DFT results

CdCu2SiTe4 in Ama2 (+6.75% shear deformation between [100] and [010]) was studied in MS1, where its calculated minimum direct band gap equals 0.506 eV.

Within DFT-PBEsol, Pd2HfTe3Se3 in P3m1 is found to have a DOS near EF (about ±0.2 eV) of 0.471 states/eV per atom.

Within PBEsol+DMFT, RuInO4 (ruthenium indium oxide) in P2_1/c (+3% biaxial strain parallel to (001), zero out-of-plane strain) is found to have a largest local d moment surviving at long times in the paramagnet of 2.348 Bohr magnetons and a largest equal-time local magnetic moment of any d shell of 2.675 Bohr magnetons.

Within DFT (LDA), SrW2O6 (strontium tungsten oxide) in C2/m (remark: doubtful: it includes the strain energy of another functional's geometry) is found to have a formation energy from the elements of -2.72 eV/atom.

the Co-Cu-Ni compound Co3CuNi2 in P3m1 was studied in DFT-PBEsol, where its volume equals 10.5 A^3/atom.

MnPt2Al in Cmmm was studied in PBEsol+SOC (remark: not the ground state), where its DOS near EF (about ±0.2 eV) equals 0.452 states/eV per atom, its maximum site-projected spin moment equals 3.593 Bohr magnetons and its maximum on-site orbital magnetic moment (absolute value) equals 0.024 Bohr magnetons.

Within WC, K6AsBi in P-6m2 is found to have a C44 of 4.86 GPa, a Hill-averaged Poisson ratio of 0.295, a polycrystalline longitudinal sound velocity of 2.922 km/s, a vt (polycrystal) of 1.576 km/s and a Debye temperature (elastic) of 152.8 K.

Within PET-OMAD-S (machine-learned potential), the W-Pt compound W3Pt in Pm-3n (biaxially strained by -1% in the (001) plane) is found to have a volume of 15.3 A^3/atom.